Calculated properties

Q: What does DFT-r2SCAN give for germanium telluride (R3m) (polar rhombohedral structure, in hydrostatic tension)?
A: The stiffness of the softest long-wavelength acoustic mode at 3.5% mean linear strain is 2.5 GPa.

Task: estimate the rev-vdW-DF2 result for the band of the bend of OH bonded to two Hf and Mo (the lower in wavenumber of 2 such; one mode per cell) at the reacting site after the step O-H* + MoO2Cl2 → O-MoO2Cl* + HCl on HfO₂(001) (monoclinic, hydroxylated, 7.6 bridging OH/nm²) (cell covering 1.1 square nanometres) (remark: such values missed their lab check in r2SCAN+rVV10; the product may have lower forms; less sure, as it couples to atoms that were held).
Answer: harmonic vibrational wavenumber ν̃ 584 cm^-1

Task: estimate the DFT-r2SCAN result for an O atom (neighbours Ga at 1.90 Å (which has 3 O), Ga at 2.02 Å (5 O), Ga at 2.04 Å (4 O), Zn at 2.06 Å (4 O); 3.06 Å from the defect) at an O vacancy holding one H (charge 0; as H on metal; the missing O was bonded to 1 Ga and 3 Zn; nearest metals Zn at 1.8 Å, Zn at 2.0 Å, Ga at 2.2 Å, Zn at 2.5 Å and Zn at 3.2 Å) in amorphous In-Ga-Zn-O (In:Ga:Zn = 1:3:6) (remark: a learned potential made the glass; this form is never the stable one in HSE06).
Answer: s contribution to the local spin moment in the PAW sphere 0.008 electrons and p-projected spin density integrated over the atomic PAW sphere 0.047 electrons

Q: What does HSE06 ΔSCF on r2SCAN geometries give for a Ga atom (with a share of the trapped electrons; neighbours O at 1.86, 2.02 and 2.02 Å; nearest metal In at 2.64 Å; 4.79 Å from the defect) at interstitial H (charge -1; as a hydroxyl; nearest metals Ga at 2.4 Å, Ga at 2.5 Å, Ga at 2.8 Å, In at 2.9 Å and In at 3.2 Å) in amorphous In-Ga mixed oxide with a molar In-to-Ga ratio of 1:2 (remark: not checked against measurements; a learned potential made the glass; metals trap two of the electrons, and in HSE06 such forms are almost never as stable as charge +1; includes a lasting rearrangement of the glass; without the cell's charged background, about 0.2 eV higher per unit of positive charge)?
A: The Ga 2p binding energy relative to the average for gallium in the defect-free film is -0.14 eV.